First-principles data

CCHCHCHCC* on Si-terminated t-WSi2(112) was studied in optB88-vdW//rev-vdW-DF2 (remark: the same calculation in rev-vdW-DF2 missed its lab check), where its formation energy with CH4(g) and H2(g) as reference states equals 7.46 eV.
the gas-phase dissociative electron attachment e⁻ + GeH2MeCl → GeH2Cl⁻ + CH3 was studied in B2GP-PLYP-D3(BJ)//ωB97X-D3(BJ) (remark: not checked against measurements), where its thermochemical threshold at 0 K equals 1.11 eV.
Within r2SCAN + spin-orbit coupling + Boltzmann transport with a constant mean free path, La5Cu4P4O4Cl2 (space group I4/mmm) (r2SCAN structure) (remark: the same calculation in r2SCAN missed its lab check; may not be converged; so anisotropic that a polycrystal's value can lie far from the mean; numerically unsure, as it hardly conducts in one direction) is found to have an apparent carrier concentration from the magnitude of the mean Hall coefficient at 295 K of 0.233 ×10²² cm⁻³.
perovskite SrZrO3 ((001) film at +3% biaxial strain, space group Pnma, pseudocubic axes a ≤ b, single domain at 0 K and fixed strain) was studied in PBEsol (remark: not checked against measurements), where its lowest eigenvalue of ε(0) equals 33.5, its intermediate principal static dielectric constant equals 63.9 and its maximum static dielectric eigenvalue ε_max equals 108.
Within scalar-relativistic r2SCAN, an isolated pair of neutral Al and Mo atoms (lowest electronic state found, relative to the separate atoms) (remark: not checked against measurements) is found to have an interaction energy at a separation of 0.2 Å of 10087.4 eV, an interaction energy at a separation of 0.25 Å of 6192.0 eV, an interaction energy at a separation of 0.3 Å of 4037.0 eV, an interaction energy at a separation of 0.35 Å of 2781.9 eV, an interaction energy at a separation of 0.4 Å of 2002.8 eV and an interaction energy at a separation of 0.45 Å of 1466.9 eV.
An O atom (bonded to 1 In and 2 Zn; 2.90 Å from the defect) at an O vacancy holding two H (charge 0; as two H on metals; the missing O was bonded to 1 In, 1 Ga and 1 Zn; nearest metals Ga at 2.0 Å, Zn at 2.2 Å, In at 2.2 Å, Ga at 3.0 Å and Zn at 3.7 Å) in low-density amorphous InGaZnO4 (4.75 g/cm³) was studied in LAK on r2SCAN geometries (remark: such values missed their lab check; a learned potential made the glass), where its C_Q(¹⁷O) equals 4.89 MHz.
Within r2SCAN+rVV10, the reaction Si-O + HF → Si-F + H-O of one molecule with one Si-O bond in amorphous SiO_x (x = 1.75) in a supercell of composition Si40O70 (at one 1.63 Å bond picked for a low transition state, with the attacked Si bonded to 4 O, and the leaving O to 2 Si at an angle of 119° to the bond, before the molecule comes) (remark: the glass is a bond-switching model) is found to have a Bader effective charge of the Si being attacked of 3.26 e and an atoms-in-molecules (AIM) net charge of the leaving oxygen of -1.63 e.
A complex of N on a lattice site and Te on a lattice site (N_Si–Te_Si) in c-Si (charge +1, atom: N with 3 Si at 1.83 to 1.84 Å, part of the defect) was studied in HSE06 ΔSCF on r2SCAN geometries (remark: such values missed their lab check; one k-point can split like atoms by about 0.3 eV), where its N 1s XPS chemical shift vs. N on the Si site (q = -1) equals 0.75 eV.
an adlayer of atomic F on W(110) (1.14 nm² cell) was studied in rev-vdW-DF2, where its E_form per adsorbate (mean, 16.7 nm⁻², F2(g) reference) equals -3.74 eV, its E_form per adsorbate (mean, 17.6 nm⁻², F2(g) reference) equals -3.70 eV and its E_form per adsorbate (mean, 19.3 nm⁻², F2(g) reference) equals -3.46 eV.
an excess Cu atom dissolved in OSG (SiCOH) with 1 methyl : 3 Si (charge +1, mean over cells) was studied in RPA on r2SCAN's orbitals (remark: not checked against measurements; the glass is a bond-switching model; from 1 of 3 cells), where its barrier change versus r2SCAN for 10 Å migration from the most stable site equals 0.02 eV.
Within optB88-vdW//rev-vdW-DF2, SiF3N(CH3)2 dissociation into N(CH3)2 and SiF3 on the Ni-terminated (100) surface of δ-Ni2Si (lattice axes b < a < c) (remark: not checked against measurements) is found to have a ΔEr (each adsorbed species calculated separately) of -0.08 eV.
Within B3LYP-D4/C-PCM with 12 explicit outer waters, aqueous [Ga(C4H4O5)(H2O)3]⁺ (octahedral, singlet, ligand bound by 1 alcohol OH and 2 carboxyl O, protonated at coordinated alcohol O; ligand, in any protonation state: L-malate) is found to have a Ga–O(ligand carboxyl) bond distance (mean) of 1.974 angstrom, a mean bond length from Ga to the ligand's alcohol OH of 2.041 Å, an average Ga–OH₂ bond length of 1.987 angstrom, a total number of HBs donated to the outer solvating waters of 7 and a nHB accepted from outer-shell waters of 4.
Within ωB97M-V//ωB97X-D3(BJ), RuO2Br2 → RuOBr2 + O (gas phase) (remark: not checked against measurements; unsure, as CCSD(T) disagrees; a ground state's spin is unsure) is found to have a bond cleavage energy at 0 K of 3.52 eV.
an isolated pair of neutral Y and Rh atoms (lowest electronic state found, classical scattering by the repulsive part of the potential, by centre-of-mass energy) was studied in scalar-relativistic CCSD(T) (remark: not checked against measurements; less sure, as one determinant describes the pair poorly), where its diffusion cross section at 100 eV equals 4.46 Å², its diffusion cross section at 300 eV equals 3.00 Å², its diffusion cross section at 1000 eV equals 1.74 Å² and its diffusion cross section at 3000 eV equals 0.916 Å².
Sc-substituted GaN in the layered hexagonal phase, kept flat, with Sc at 16.7% cation-site occupancy (clamped to the wurtzite phase's (0001) plane at 0% biaxial strain, one quasi-random Ga40Sc8N48 cell) was studied in LDA (remark: not checked against measurements), where its a lattice parameter equals 3.208 angstrom and its cell length c equals 4.890 angstrom.
Within LAK ΔSCF on r2SCAN geometries, a Zn atom (with a share of the trapped electrons; neighbours O at 2.03, 2.03 and 2.04 Å; nearest metal Ga at 2.40 Å; 2.83 Å from the defect) at interstitial H (charge -1; as a hydroxyl; nearest metals Ga at 2.4 Å, Ga at 2.6 Å, Ga at 2.6 Å, Ga at 2.8 Å and Zn at 2.8 Å) in amorphous Ga-Zn-O with Ga:Zn = 5:1 (remark: not checked against measurements; a learned potential made the glass; it may ionize in a larger cell; metals trap two of the electrons, and in HSE06 such forms are almost never as stable as charge +1; includes a lasting rearrangement of the glass; without the cell's charged background, about 0.2 eV higher per unit of positive charge) is found to have a Zn 2p chemical shift in binding energy, referenced to the average of all Zn sites in the defect-free film of -0.32 eV.
Within harmonic transition-state theory on RPBE//rev-vdW-DF2, the reaction Mo(PhEt)2* → Mo(cyclo[C(CHCH3)CHCHCHCHCH])(PhEt)* + H* on Mo(110) precovered with 4.6 CN per nm² (1.75 nm² cell, PhEt: ethylbenzene) (remark: any barrier to entering the layer is left out) is found to have a log10 γ (reaction probability per gas-phase collision with the surface, no blocking by the layer, 300 °C) of -20.7.
Within PBE0-D3(BJ), the gas-phase reaction SnMe3(OtBu) → SnMe3(OH) + Me2C=CH2 (remark: not checked against measurements) is found to have an enthalpy of activation at 298 K (one step) of 240.7 kJ mol⁻¹ and a one-step activation entropy at 298 K and 1 bar of 13 J/(mol K).
the gas-phase reaction BCl2Br → BClBr + Cl was studied in CCSD(T)//PBE0-D3(BJ) (remark: not checked against measurements), where its bond dissociation enthalpy, ΔH_298 equals 485.2 kJ mol⁻¹.
Within RPBE//rev-vdW-DF2, the reaction IrF6* + Si* → IrF5* + SiF* on Si-terminated IrSi(011) (axes b < a < c) (remark: the path may rise further; only an estimate, as no saddle converged; further bonds break past the saddle) is found to have an activation energy Ea (reference: reactants adsorbed separately) of 0.33 eV.
Within r2SCAN, MoSi2 (space group I4/mmm) (C11b structure, in tension along [111], other stresses relaxed) is found to have a lowest phonon frequency at 10% tensile strain (small-supercell wavevectors, translational modes excluded, negative if imaginary) of 2.55 THz.
Within non-spin-polarized r2SCAN+rVV10//rev-vdW-DF2, the reaction NH3* + Cl* → NH2* + HCl* on γ-TiAl(110) (remark: the same calculation in rev-vdW-DF2 missed its lab check; these minima needn't be the lowest) is found to have a forward reaction barrier relative to the local minimum directly before the TS of 1.808 eV and a reverse activation energy relative to the adjacent product-side local minimum of 0.602 eV.
An Al atom (in C3H7AlO; bonded to O, and to 2 O of the surface) of the adsorbed product of the step O-AlMe(OiPr)* + H → O-Al(OiPr)* + CH4 (earlier: AlMe2(OiPr) monomer binds at O-H and loses Me as CH4) on (101) surface of α-cristobalite SiO2 with a single-silanol density of 4.9 nm⁻² (coverage 0.61 per nm²) was studied in r2SCAN ΔSCF on r2SCAN+rVV10 geometries (remark: not checked against measurements; the product may have lower forms), where its ΔBE(Al 2p3/2) vs. Al bonded to O and 2 C in AlMe2(OiPr) gas equals 0.58 eV, its initial-state part of the Al 2p3/2 shift (relative to Al bonded to O and 2 C in gaseous AlMe2(OiPr)) equals 1.33 eV and its final-state (screening) part of the Al 2p3/2 shift (relative to Al bonded to O and 2 C in gaseous AlMe2(OiPr)) equals -0.75 eV.
Within r2SCAN, an O atom (bonded to 3 In; 3.52 Å from the defect) at an O vacancy holding one H (charge -1; as H on metal; the missing O was bonded to 4 In; nearest metals In at 1.7 Å, In at 1.9 Å, In at 2.2 Å, In at 3.1 Å and In at 3.7 Å) in amorphous mixed oxide of indium, gallium and zinc in the atomic proportions 10:1:1 (remark: not checked against measurements; a learned potential made the glass; it may ionize in a larger cell; metals trap two of the electrons, and in HSE06 such forms are almost never as stable as charge +1; without the cell's charged background, about 0.2 eV higher per unit of positive charge; with the core hole its sign may differ) is found to have an initial-state O 1s core-level binding energy shift relative to the O average in the defect-free film of -0.29 eV and an O 1s BE shift (initial state only, same atom, defective minus pristine) of -0.28 eV.